| Formula | System | Functional | Remark | Result |
|---|---|---|---|---|
| aqueous acid attack by H3O⁺ on cluster-modeled Y2O3 (Y(OH)F(H2O)-OY(OH)2(H2O)) with hydrolytic Y-O bond rupture | 3 further explicit waters, etchant at 1 mol/L, hydrolysis | ωB97M-V/SMD//B3LYP-D4 | this method missed its lab check; the metal has fewer neighbors than in many solids, so may react far more easily than its film; the metal may hold too few waters; ωB97M-V's barriers on metals are below measured ones; forms with a further bridge, which can be much lower, were left out | ΔG‡(25 °C, largest rise from reactants or any earlier minimum) 44.0 kJ/mol; log10 k (Eyring, per bond, k in s⁻¹, 25 °C, 1 M etchant) 5.1 |
| BPSG dielectric containing three boron and two phosphorus atoms per 14 silicon atoms (represented by Si28B6P4O75) | one Cl2 molecule, at one cell's bottleneck, in a ring of 6 Si, 1 B, 1 P and 8 O atoms, centred 1.83 Å from the nearest atom of the undisturbed glass, closest contact Cl to O 2.69 Å | r²SCAN+rVV10 | not checked against measurements; the glass is a bond-switching model; a lower path may be missing | permeation barrier (highest point on the lowest-barrier path through the glass, relative to the free gas) 1.40 eV; migration energy Em (deepest site to the peak of the lowest-barrier path across the glass) 1.76 eV; ZPE-corrected minus uncorrected permeation barrier 0.04 eV |